First-principles data

PBEsol+DMFT gives MoCu3Te4 (P-43m) a computed energy gap of 0.00 eV.

DFT-HSE06 predicts that Co2AlInO8 (P-1) has a computed energy gap of 0.00 eV.

DFT-HSE06 predicts that Ti5Al2C3 MAX phase has a computed energy gap of 0.00 eV.

DFT-HSE06 gives Pb (Pm-3n) a computed energy gap of 0.00 eV. In experiments on Pb (Fm-3m), the band gap is 0 eV (a metal, no gap).

DFT-HSE06 predicts that TaC2 (P6/mmm) (in the TaB2 lattice) has a computed energy gap of 0.00 eV.

DFT-HSE06 gives Mn3NP (Cmcm) (AFM, alternating (100) planes) a computed energy gap of 0.00 eV.

HSE06+D3 gives CS2 (Pa-3) (+1.6% (001) biaxial strain) a computed energy gap of 4.39 eV.

DFT-PBEsol predicts that KMnF2Cl2 (P4/mmm) has a computed energy gap of 0.00 eV.

DFT-HSE06 gives Ni5InAs (P4/mmm) a computed energy gap of 0.00 eV.

DFT-HSE06 gives Hf3Pt2NiAl3 (P-62m) (+1.6% axial strain in the [0001] direction) a computed energy gap of 0.00 eV.

r2SCANh gives Zn3InAlTe6 (R3) a computed energy gap of 2.07 eV.

AM05 gives CaMgTa4O10 (Amm2) a computed energy gap of 0.22 eV.